First-principles data

Q: What does r²SCAN+rVV10 give for YCu₃P₂ [P3̄m1, #164]?
A: The D(E) averaged from about 0.2 eV below to about 0.2 eV above EF is 0.066 states/eV per atom.